We ran transition-state theory on r2SCAN+rVV10 on the reaction MoO2(acac)2 → C10H13MoO6* + H* (by C-H scission, on the surface's metal atoms; MoO2(acac)2 = bis(acetylacetonato)dioxomolybdenum) at a full inhibitor layer of butanethiol (bound by BuSH → C4H9S* + ½ H2; 5.6 per nm²) on bare TiN(100) surface (1.78 nm² cell, gas at 10 Pa) (remark: not checked against measurements; from a constrained structure, not a true saddle; the reference layer relaxed to a lower form; with estimated vibrations) and found that its log10 of the reaction probability at 250 °C is -42.5. We ran transition-state theory on rev-vdW-DF2//r2SCAN+rVV10 on the reaction O-[C3H9Si]* + Cu(dmap)2 → O-Cu(dmap)* + [C3H9Si]dmap (Cu(dmap)2 = bis(1-dimethylamino-2-propoxo)copper) at a full inhibitor layer of (dimethylamino)trimethylsilane (bound by SiMe3(NMe2) + H* → SiC3H9* + C2H7N; 2.8 per nm²), less one molecule per cell, on a-SiO2 (4.1 OH/nm²) (1.45 nm² cell, gas at 10 Pa) (remark: not checked against measurements; an unconfirmed saddle; one patch of a glass that a learned potential made; the slab has a lower form; with estimated vibrations) and found that its log10 of the first-order rate constant for reaction of the adsorbed species, in s⁻¹, at 250 °C is -9.8.